Computed values

## Au2InGaTe4 [I222], temperature: 600, bands: hse06, carriers: holes, doping: 19
phonons at Γ and the response to a field (r²SCAN) results
static dielectric constant used in AMSET: 10.6
effective energy of the polar optical phonons: 19 meV

## Cu2TiTe3 [Pmmn], temperature: 600, bands: hse06, carriers: holes, doping: 19
phonons at Γ and the response to a field (r²SCAN+rVV10) results
static dielectric constant used in AMSET: 12.6
effective energy of the polar optical phonons: 26 meV